First-principles data

Formula & System & Functional & Remark & Result \\
\hline
clean GaN(0001)-(2×2) with Ga adatoms & reaction AlCH3(g) → AlCH3* (adsorption of a growth species), 1.05 nm² surface cell & rev-vdW-DF2//r2SCAN+rVV10 & not checked against measurements & ΔE$_{ads}$ (negative when energetically favorable) -2.73 eV \\
one HF molecule on free-standing graphene with a divacancy & - & RPBE-D3(0) on r2SCAN+rVV10 geometries & r2SCAN+rVV10 missed its lab check on the few such cases measured; the molecule can also react with the sheet & E$_{ad}$ at the equilibrium physisorption distance (negative means bound) -0.174 eV \\
one Kr atom on free-standing monolayer h-BN with a triangular nine-atom hole (six B and three N) whose 9 rim atoms each carry one H & - & RPBE-D3(0) on r2SCAN+rVV10 geometries & r2SCAN+rVV10 missed its lab check on the few such cases measured & E$_{ad}$ at the equilibrium physisorption distance (negative means bound) -0.164 eV \\
atomic C on the Ru/Si-terminated CsCl-type RuSi(110) surface & 1.4 C atoms/nm², most stable site & RPBE on rescaled rev-vdW-DF2 geometries & the same calculation in rev-vdW-DF2 missed its lab check on pure metals & C adsorption energy relative to gas-phase CH$_4$ − 2 H$_2$ (negative = exothermic) 2.68 eV \\
AlMe2Cl adsorbed on α-quartz SiO2(0001) with 9.7 geminal silanols per nm² & undissociated, 0.70 molecules/nm² & RPBE-D3//r2SCAN+rVV10 & the same calculation in r2SCAN+rVV10 missed its lab check & binding energy relative to ½ (Me2AlCl)2 in the gas phase (negative = more stable than the free molecule) -0.41 eV \\
AlN(0001) with adsorbed H & reaction GaCl(g) → GaCl* (adsorption of a growth species), 0.75 ML H coverage, 1.00 nm² surface cell & rev-vdW-DF2//r2SCAN+rVV10 & not checked against measurements; includes a rearrangement of the surface; other bonds change too & ΔE$_{ads}$ (negative when energetically favorable) -2.38 eV \\
atomic silicon adsorbed on the aluminum-terminated (100) surface of RuAl & Si coverage 1.4 atoms/nm², lowest-energy site & RPBE on rescaled rev-vdW-DF2 geometries & the same calculation in rev-vdW-DF2 missed its lab check on pure metals & adsorption energy (Si taken from solid Si, negative if exothermic) 0.09 eV \\
H-covered GaP(001)-2×2 & reaction GaCH3(g) → GaCH3* (adsorption of a growth species), one H on each dimer, 1.18 nm² cell & HSE06-D3(BJ)//r2SCAN+rVV10 & not checked against measurements & adsorption energy (negative if bound) -0.95 eV \\
trimethylaluminium on clean IrO$_2$(110) & undissociated, 0.83 molecules/nm² & r2SCAN+rVV10 & this method missed its lab check; the thin slab distorts; at best metastable, as a reacted form is lower in r2SCAN+rVV10 & E(adsorbate/surface) − E(surface) − ½E(Al2Me6) -1.70 eV \\
atomic Cl on the Al/Sc-terminated Al3Sc(111) surface & 1.1 Cl atoms/nm², most stable site & r2SCAN+rVV10 on rescaled rev-vdW-DF2 geometries & the same calculation in rev-vdW-DF2 missed its lab check on pure metals & adsorption energy (Cl taken from gaseous HCl minus ½ H2, negative if exothermic) -1.72 eV \\
atomic phosphorus on Cu(110) & P coverage 1.8 atoms/nm², lowest-energy site & BEEF-vdW on rescaled rev-vdW-DF2 geometries & the same calculation in rev-vdW-DF2 missed its lab check on pure metals & P adsorbate formation energy relative to PH$_3$(g) less 3/2 H$_2$(g) (negative means exothermic) -1.00 eV \\
AlMe2Cl adsorbed on fluorinated anatase TiO2(001), with 4.7 terminal F per nm² & undissociated, 0.78 molecules/nm² & rev-vdW-DF2//r2SCAN+rVV10 & not checked against measurements; the real surface's reconstruction is left out & binding energy relative to ½ (Me2AlCl)2 in the gas phase (negative = more stable than the free molecule) -0.72 eV \\
one HF molecule on free-standing monolayer 1H-MoS2 with one S vacancy in the upper face & - & HSE06-D3(BJ) on r2SCAN+rVV10 geometries & r2SCAN+rVV10 missed its lab check on the few such cases measured & adsorption energy (in its physisorption well on the upper side, negative if bound) -0.227 eV \\
AlMe2Cl adsorbed on bare monoclinic ZrO2(001) & undissociated, 0.93 molecules/nm² & rev-vdW-DF2//r2SCAN+rVV10 & not checked against measurements; the surface is metastable, as it has a lower form; at best metastable, as a reacted form is lower in r2SCAN+rVV10; a bond of the surface opens & binding energy relative to ½ (Me2AlCl)2 in the gas phase (negative = more stable than the free molecule) -2.15 eV \\
bare (111)B face of GaAs reconstructed with 2×2 periodicity & reaction GaCH3(g) → GaCH3* (adsorption of a growth species), 1.66 nm² surface cell & r2SCAN+rVV10 & not checked against measurements; a bond of the slab itself opens & ΔE$_{ads}$ (negative when energetically favorable) -2.02 eV \\
one Ar atom on free-standing monolayer h-BN with a divacancy & - & RPBE-D3(0) on r2SCAN+rVV10 geometries & r2SCAN+rVV10 missed its lab check on the few such cases measured & E$_{ad}$ at the equilibrium physisorption distance (negative means bound) -0.074 eV \\